First-principles data

We ran r2SCAN on VAg2CuTe4 (space group #111) and found that its transverse elastic wave velocity in the polycrystal is 1.398 km/s and its elastic Debye temperature θD is 149.2 K.
When Cd3ZnTe3S (space group #8) is calculated with PBEsol, the transverse elastic wave velocity in the polycrystal is 1.730 km/s and the elastic Debye temperature θD is 186.3 K.
We ran PBEsol on Mg7HgO8 (space group Cmmm) and found that its transverse elastic wave velocity in the polycrystal is 4.269 km/s and its elastic Debye temperature θD is 652.2 K.
When CdHg2ZnTeS3 (space group Cm) is calculated with Stillinger-Weber (force field), the transverse elastic wave velocity in the polycrystal is 2.025 km/s and the elastic Debye temperature θD is 229.1 K.
We ran PBEsol on Ga2FeTe4 (space group #111) (remark: not the ground state) and found that its transverse elastic wave velocity in the polycrystal is 1.790 km/s and its elastic Debye temperature θD is 193.0 K.
When Zr3Te2Se (space group #155) is calculated with HISS, the transverse elastic wave velocity in the polycrystal is 3.081 km/s and the elastic Debye temperature θD is 361.2 K.
We ran PET-OMat-S (machine-learned potential) on AuNbTaHf (space group #139) and found that its transverse elastic wave velocity in the polycrystal is 1.864 km/s and its elastic Debye temperature θD is 234.5 K.
We ran PET-OMat-S (machine-learned potential) on Ti6CdLi2C3 (space group #8) and found that its transverse elastic wave velocity in the polycrystal is 3.023 km/s and its elastic Debye temperature θD is 407.4 K.
When BiAg3 (space group #59) is calculated with PBEsol, the transverse elastic wave velocity in the polycrystal is 1.273 km/s and the elastic Debye temperature θD is 158.6 K.
We ran SevenNet-0 (machine-learned potential) on Zn2HgMgTe2Se2 (space group #5) and found that its transverse elastic wave velocity in the polycrystal is 1.619 km/s and its elastic Debye temperature θD is 176.1 K.
When LaYPt2 (space group Amm2) is calculated with HISS, the transverse elastic wave velocity in the polycrystal is 1.701 km/s and the elastic Debye temperature θD is 198.0 K.
We ran PBEsol on MgCd2SeTe2 (space group Cm) and found that its transverse elastic wave velocity in the polycrystal is 1.635 km/s and its elastic Debye temperature θD is 173.1 K.
We ran PBEsol on NaKRbP (space group #216) (remark: doubtful) and found that its transverse elastic wave velocity in the polycrystal is 1.319 km/s and its elastic Debye temperature θD is 146.8 K.
When MnTi7Ge4 (space group #12) is calculated with PBEsol, the transverse elastic wave velocity in the polycrystal is 3.426 km/s and the elastic Debye temperature θD is 460.1 K.
When Al3Ni4Ge (space group #229) is calculated with PET-OMat-S (machine-learned potential), the transverse elastic wave velocity in the polycrystal is 2.947 km/s and the elastic Debye temperature θD is 428.8 K.
We ran MACE-MPA-0 (machine-learned potential) on In4NSb2As (space group #8) and found that its transverse elastic wave velocity in the polycrystal is 1.808 km/s and its elastic Debye temperature θD is 198.3 K.
We ran PET-OMat-S (machine-learned potential) on YLaSbSe (space group #10) and found that its transverse elastic wave velocity in the polycrystal is 2.277 km/s and its elastic Debye temperature θD is 244.7 K.
We ran PET-MAD-S 1.6 (machine-learned potential) on Au3CuAg4Sb4 (space group #121) and found that its transverse elastic wave velocity in the polycrystal is 1.108 km/s and its elastic Debye temperature θD is 135.8 K.
We ran PBEsol on CuInAl2Ga2O8 (space group Imm2) and found that its transverse elastic wave velocity in the polycrystal is 3.312 km/s and its elastic Debye temperature θD is 507.6 K.
We ran PBEsol on ZnCd2MgO4 (space group #38) and found that its transverse elastic wave velocity in the polycrystal is 2.166 km/s and its elastic Debye temperature θD is 304.0 K.
We ran PET-OMAD-S (machine-learned potential) on Ir3RuSc4 (space group #229) and found that its transverse elastic wave velocity in the polycrystal is 2.651 km/s and its elastic Debye temperature θD is 348.9 K.
When GePtO4 (space group P2/m) is calculated with PBEsol, the transverse elastic wave velocity in the polycrystal is 3.530 km/s and the elastic Debye temperature θD is 541.8 K.
We ran PET-MAD-S 1.6 (machine-learned potential) on In2Cu2Au2PtPd (space group #21) and found that its transverse elastic wave velocity in the polycrystal is 1.479 km/s and its elastic Debye temperature θD is 197.4 K.
When NaLi3Sr2O4 (space group Cm) is calculated with PBEsol, the transverse elastic wave velocity in the polycrystal is 3.412 km/s and the elastic Debye temperature θD is 482.8 K.
We ran PBEsol on LuTaN2O (space group Ima2) and found that its transverse elastic wave velocity in the polycrystal is 3.123 km/s and its elastic Debye temperature θD is 453.7 K.
We ran HSE06 on W5MnSi2 (space group #115) and found that its transverse elastic wave velocity in the polycrystal is 3.168 km/s and its elastic Debye temperature θD is 434.5 K.
When Na3K3O2S (space group #8) is calculated with MACE-MPA-0 (machine-learned potential), the transverse elastic wave velocity in the polycrystal is 2.227 km/s and the elastic Debye temperature θD is 253.0 K.
When Hf2PbSnO6 (space group #160) is calculated with PBEsol, the transverse elastic wave velocity in the polycrystal is 2.550 km/s and the elastic Debye temperature θD is 350.2 K.
We ran PBEsol on Al2Ga3InAs6 (space group #25) and found that its transverse elastic wave velocity in the polycrystal is 2.816 km/s and its elastic Debye temperature θD is 324.8 K.
When Pd6HfSn (space group Fm-3m) is calculated with PET-OMAD-S (machine-learned potential), the transverse elastic wave velocity in the polycrystal is 2.508 km/s and the elastic Debye temperature θD is 334.3 K.
We ran EAM (force field) on Cu10AgAu (space group C2/m) and found that its transverse elastic wave velocity in the polycrystal is 1.429 km/s and its elastic Debye temperature θD is 205.8 K.
We ran MACE-MPA-0 (machine-learned potential) on RhCoLa2Si6 (space group #38) and found that its transverse elastic wave velocity in the polycrystal is 3.321 km/s and its elastic Debye temperature θD is 423.4 K.